optB88-vdW gives a neutral Mg-on-Ge antisite in MgRu2Ge2 in P4/mbm (30-atom cell) an electronic DOS in a window of about ±0.4 eV centered on the Fermi energy of 0.404 states/eV per atom.
HSE06 predicts that BaRh2Ge2 in I4/mmm, no. 139 has a calculated bandgap energy of 0.00 eV.
r²SCAN gives Rh2Cu5 in C2/c, no. 15 a minimum nearest-neighbour distance of 2.494 Å.
r²SCAN predicts that the Va_As^{×} defect (site 1 of 3) in ordered In0.5Ga0.5As0.5Sb0.5 in Pmm2, no. 25 (pure-element reservoirs, 24-atom supercell) has a formation enthalpy of 2.54 eV.